{"formula": "unsupported 5-cation-layer HfO2 (-111) slab cleaved from the monoclinic P21/c phase", "case": "with 1 H2O taken up on each face per 44 Å² cell", "xc": "LDA on r2SCAN+rVV10 geometries", "remark": "the same calculation in r2SCAN+rVV10 missed its lab check", "surface energy (mean of both faces, relative to the crystal and free H2O at 0 K) [J m-2]": 0.71, "mean H2O uptake energy per molecule, relative to the adsorbate-free film (negative if downhill) [eV]": -1.856}
{"formula": "unsupported 6-cation-layer Hf0.5Zr0.5O2 (010) slab cleaved from the monoclinic P21/c phase", "case": "Hf and Zr in alternate planes, in-plane lattice relaxed, with areas as cut, bare", "xc": "PBEsol on r2SCAN+rVV10 geometries", "remark": "not checked against measurements", "surface energy (mean of both faces) [J m-2]": 1.35, "energy above the bulk monoclinic (P21/c) polymorph [meV per cation]": 372.1, "size of the vacuum-level shift from one face to the other [eV]": 0.02}
{"formula": "unsupported 6-cation-layer (010) slab cleaved from ferroelectric o-ZrO2 (Pca21)", "case": "polar axis c, at +3% biaxial strain, bare", "xc": "LDA on r2SCAN+rVV10 geometries", "remark": "not checked against measurements; it may have no barrier to the lower form; only metastable", "surface energy (mean of both faces, relative to the equally strained crystal) [J m-2]": 1.75, "relative energy (unstrained monoclinic P21/c bulk taken as zero) [meV per cation]": 672.0, "size of the vacuum-level shift from one face to the other [eV]": 0.00}